Calculations on an orthorhombic La3Pt8Ga3(100) slab (space group Pnnm, #58) with r²SCAN+rVV10 yield an electron work function of 3.24 eV. With HSE06, we obtain for tetragonal ordered Ba0.25Sr0.75HfO3 (space group P4/mmm, #123) a magnetization M of 0.00 Bohr magnetons per atom. With r²SCAN+rVV10, we obtain for a trigonal Li2ReBr6(11-23) slab (space group P-31m, #162) a surface energy per unit area of 0.22 J m⁻². Calculations on orthorhombic Zr5Ge2Te2 (space group Cmce, #64) with r²SCAN+rVV10 yield an enthalpy of formation of -0.96 eV per atom. With DD-r²SCANH with spin-orbit coupling, we obtain for trigonal Rb2Pb2Ge2O7 (space group P-3m1, #164) a difference between the lowest direct and fundamental band gaps (E_dir − Eg) in DD-r2SCANH of 0.25 eV. With a search for surface states (r²SCAN+rVV10), we obtain for rhombohedral MgSb2Te4 (space group R-3m, #166) a computed extension of empty surface states into the gap from the conduction band edge of 0.00 eV, a computed extent of occupied surface states into the band gap of 0.00 eV and a computed total extent of surface states into the band gap of 0.00 eV. With r2SCAN, we obtain for a trigonal MnCo3Ge2(10-13) slab (space group P-3m1, #164) an electron work function of 4.56 eV. With r2SCAN, we obtain for monoclinic Ba2Cu3VS6 (space group C2/c, #15) an enthalpy of formation of -1.27 eV per atom. Calculations on orthorhombic Ba2ZnS3 (space group Pnma, #62) with the study of doping limits (r²SCAN, against HSE06's band edges) yield an n-type doping limit below the conduction band minimum of 0.22 eV, a Fermi-level limit for hole doping, measured upward from the top of the valence band of 0.20 eV and a larger of the doping-limit offsets EC − E_lim(n) and E_lim(p) − EV of 0.22 eV. Calculations on rhombohedral GaSn6Te8 (space group R-3, #148) with r²SCAN+rVV10 yield an average volume per atom of 33.0 A^3/atom. Calculations on a tetragonal Pd4CdSi2(110) slab (space group P42/mnm, #136) with r2SCAN yield a surface energy per unit area of 1.31 J m⁻². With r2SCAN, we obtain for a dilute Rh solute in Ru3Si (space group P4/mmm) a rhodium heat of solution of -0.18 eV, an enthalpy of solution of Rh at saturation of 0.37 eV and a ΔV per Rh atom of 0.5 Å³.